Simulation summary

crystal  space group  functional  remark  result
InSbS4  P2/m, No. 10  r2SCAN+D3(BJ)  -  enthalpy of formation -0.48 eV atom⁻¹
magnesium silver tin sulfide (MgAg2SnS4)  P-42m, No. 111  DSH  -  calculated lowest direct band-gap energy E_dir 2.245 eV
Ni-Cu-Ga compound NiCuGa  Amm2, No. 38  r²SCAN  without LO-TO splitting  ω_max(Γ) 323 cm⁻¹
Ti2CO  P4/mmm, No. 123  r2SCAN-L  -  average volume per atom 9.9 Å³/atom